vdW-DF-C09 predicts that Sb substituting for W in NbWSe2Te2 (space group P-6m2) (1 in 4) has a density of electronic states g(E) within roughly 0.4 eV on either side of the Fermi level of 0.625 states/eV per atom.

DFT-PBE predicts that Co at the Ni position (CoNi) in NiCuAl3 (space group P3m1, no. 156) (site fraction 1/6) has a density of electronic states g(E) within roughly 0.4 eV on either side of the Fermi level of 0.214 states/eV per atom.